Calculations on an O atom (bonded to 1 Ga and 2 Zn; 2.68 Å from the defect) at an O vacancy holding one H (charge -1; as H on metal; the missing O was bonded to 1 Ga and 2 Zn; nearest metals Zn at 1.3 Å, Zn at 1.6 Å, Ga at 1.7 Å, In at 3.1 Å and Zn at 3.5 Å) in amorphous InGaZnO4 of low density (5.24 g/cm³) with r²SCAN (remark: not checked against measurements; a learned potential made the glass; metals trap two of the electrons, and in HSE06 such forms are almost never as stable as charge +1; without the cell's charged background, about 0.2 eV higher per unit of positive charge; with the core hole its sign may differ) yield an O 1s binding energy shift without final-state effects, relative to the O average in the defect-free film of -0.23 eV and an O 1s binding energy shift without final-state effects, relative to the same atom in the absence of the defect of 0.13 eV.